Computed values

Sc4Rh3Ga (P4/mmm, tetragonal) by r²SCAN => states at the Fermi level 0.34 per eV per atom
Cu2Mn3Cr(PO4)6 (P1, triclinic) by r²SCAN+U => calculated band gap 0.47 eV